{"formula": "Ba2ZrHfO6", "sg": "P4/mmm", "case": "started as Pmmm", "xc": "DFT-PBE", "theoretical density [g/cc]": 7.082, "average nearest-neighbor distance [angstrom]": 2.278, "a [angstrom]": 4.218, "unit cell dimension c [angstrom]": 8.439, "minimum distance from Zr to any other atom [angstrom]": 2.109}
{"formula": "Pb2Hg2SeTe3", "sg": "Cm", "case": "+2.4% uniaxial strain along [010]", "xc": "DFT-PBE", "a [angstrom]": 16.01, "unit-cell edge length b [angstrom]": 4.695, "unit cell dimension c [angstrom]": 7.864, "theoretical density [g/cc]": 7.279, "average nearest-neighbor distance [angstrom]": 2.846, "shortest Hg nearest-neighbour distance [angstrom]": 2.713}